When a Sn-on-As substitution in Th3P4-type Pa3As4 (substitution level 1/16) is calculated with PET-OMat-S (machine-learned potential), the substitution energy is 1.7 eV.
We ran LDA on Co substituting for Ge in α-cristobalite GeO2 in P41212 (1 in 8) and found that its substitution energy is 4.1 eV.
We ran PET-OMAD-S (machine-learned potential) on Al substituting for Pd in PdF2 in Pa-3 (1 in 8) and found that its substitution energy is -7.6 eV.
When a P-on-S substitution (2-fold site) in Au5 Bi1 S4 in P-1, triclinic (substitution level 1/12) is calculated with HSE06 (remark: doubtful: it includes the strain energy of another functional's geometry), the substitution energy is 0.9 eV.
When Ti substituting for Hf in full-Heusler HfNi2Sn in Fm-3m (1 in 8) is calculated with MS0 (remark: doubtful: it includes the strain energy of another functional's geometry), the substitution energy is 0.2 eV.
We ran HSE06 on a Zr-on-In substitution in TiAl3-type Pd3In (substitution level 1/8) and found that its substitution energy is -1.3 eV.
We ran PET-OMat-S (machine-learned potential) on an In-on-Ag substitution in Ag4 Mg1 Y3 in P4/mmm, tetragonal (substitution level 1/16) and found that its substitution energy is -0.4 eV.
When a Ge-on-In substitution (4-fold site) in In3 La2 Mg1 Zn4 in C222, orthorhombic (substitution level 1/9) is calculated with r2SCAN+SOC (remark: doubtful: it includes the strain energy of another functional's geometry), the substitution energy is 0.1 eV.
We ran MACE-MPA-0 (machine-learned potential) on a Bi-on-Mo substitution (site 4 of 4) in ordered MoS1.5Te0.5 in Pmm2, orthorhombic (substitution level 1/8) (remark: doubtful: it includes the strain energy of another functional's geometry) and found that its substitution energy is 5.3 eV.
When a Bi-on-Sn substitution (site 1 of 2) in S4 Sn1 Zr1 in P1, triclinic (substitution level 1/4) is calculated with rev-vdW-DF2 (remark: doubtful: it includes the strain energy of another functional's geometry), the substitution energy is 0.9 eV.
We ran r2SCAN+SOC on P substituting for Si (site 1 of 4) in TiSi4TaC6 in P3m1 (1 in 16) (remark: doubtful: it includes the strain energy of another functional's geometry) and found that its substitution energy is 0.8 eV.
When Hf substituting for Ru in B2 TiRu in Pm-3m (1 in 16) is calculated with r2SCAN+D3(BJ)-ATM+SOC (remark: doubtful: it includes the strain energy of another functional's geometry), the substitution energy is 3.0 eV.
We ran r2SCAN on a Zn-on-In substitution (site 2 of 4) in As2 In7 P5 in I-4m2, tetragonal (substitution level 1/14) and found that its substitution energy is 0.8 eV.
When I substituting for Te (site 3 of 4) in Cd5ZnS2Te4 in P1 (1 in 8) is calculated with PBEsol, the substitution energy is 0.5 eV.
When Si substituting for Co in Ta2Co in I4/mcm (1 in 8) is calculated with HSE06, the substitution energy is -1.8 eV.
When a Sr-on-Mo substitution in Al5 Mo1 in C2/c, monoclinic (substitution level 1/6) is calculated with PBEsol, the substitution energy is 3.8 eV.
When Cl substituting for Se (next to 2 Ga and 2 In) in In3Ga3Se8 in R-3m (1 in 16) is calculated with r2SCAN, the substitution energy is -0.1 eV.
We ran r2SCAN on a vanadium-on-Si substitution in Cr3Si-type trimolybdenum silicide (substitution level 1/8) and found that its substitution energy is 1.5 eV.
We ran r2SCAN on I substituting for Se in Al2GeSe in I-42d (1 in 10) and found that its substitution energy is 2.4 eV.
We ran BLYP on a Mo-on-In substitution in CuAu-ordered copper indium sulfide (substitution level 1/8) (remark: doubtful: it includes the strain energy of another functional's geometry) and found that its substitution energy is 1.1 eV.
When a Pb-on-Ta substitution (11-fold site) in pentatantalum trisilicide (Ta5Si3) in Fmmm, orthorhombic (substitution level 1/20) is calculated with PET-OMat-S (machine-learned potential), the substitution energy is 4.3 eV.
We ran HSE06 on a Ge-on-Sn substitution in Bi2 Ga2 Sn1 in I4/mmm, tetragonal (substitution level 1/5) and found that its substitution energy is 0.3 eV.
When a Sn-on-Mn substitution (4-fold site) in cubic quadruple perovskite LaMn7O12 (substitution level 1/14) is calculated with r2SCAN (remark: doubtful), the substitution energy is 2.0 eV.
When Si substituting for Ge (site 5 of 6) in GeS2 in Pc (1 in 12) is calculated with HSE06 (remark: doubtful: it includes the strain energy of another functional's geometry), the substitution energy is -1.0 eV.